Simulation summary

With r²SCAN, we obtain for AgZnAl₆ [Amm2, No. 38] a mean Bader charge on silver atoms of -1.01 e, a mean Bader charge on zinc atoms of -0.43 e and a mean Bader charge on aluminum atoms of 0.24 e.

With r²SCAN+rVV10, we obtain for Y₃Te₂Se [I4/mmm, No. 139] a ⟨V_Bader⟩(Y) of 17.1 Å³, a ⟨V_Bader⟩(Te) of 39.5 Å³ and a ⟨V_Bader⟩(Se) of 33.5 Å³.

With r²SCAN, we obtain for YNiCu₂ [Cmcm, No. 63] an imaginary part of the interband dielectric function at 3 eV of 12 and an imaginary part of the interband dielectric function at 5 eV of 6.4.

Calculations on Zn₂GaAl₆ [C2/m, No. 12] with r²SCAN yield a zz component of the Zn electric-field-gradient tensor in its principal axis system of -2.32 ×10²¹ V/m², an EFG asymmetry (Zn) of 0.15, a modulus of the zinc nuclear quadrupole coupling e²Qq/h of 6.86 MHz, a Zn NQR frequency ν_NQR (highest line) of 2.05 MHz, a zz component of the Ga electric-field-gradient tensor in its principal axis system of -6.77 ×10²¹ V/m² and an EFG asymmetry (Ga) of 0.67.